DFT results

monoclinic ZrNb₂Te₆ in C2/m, 2D sheet, 2 ML / rVV10 / cleavage energy: 0.6 J/m²
Y₃Pt₂Ni, (110)-oriented film, ~12 Å thick ({110} of the parent cubic lattice), outermost Pt replaced by Au / DFT-r2SCAN (remark: doubtful) / density of states within about 0.2 eV of the Fermi level: 0.560 states/eV per atom
Zr₂ZnAl, (010)-oriented film, thickness ≈ 8 Å, indices referred to the ordered cell, Mg substituted for the outermost Al / DFT-r2SCAN / density of states within about 0.2 eV of the Fermi level: 1.068 states/eV per atom
cubic K₂NaCrF₆ in Fm3̄m, (110) facet, 11.7 Å thick / PBEsol+DMFT / largest lasting moment of a d shell in the paramagnet: 2.924 μB / largest instantaneous moment of a d shell: 3.008 μB
rhombohedral Mn₂Fe₄Co in R3m, (112̄0) facet, 6.1 Å thick / DFT-r2SCAN / theoretical band gap: 0.0 eV
orthorhombic Sr₂In₃GaS₈ in P222 / DFT-r2SCAN / formation energy: -1.3 eV per atom
monoclinic Cs₂Pb₂IBr₅ in Cm / PET-OMAD-S (machine-learned potential) / bulk modulus: 16 GPa
half-Heusler HfRhAs, (110) facet, 6.4 Å thick / DFT (LDA) / theoretical band gap: 0.0 eV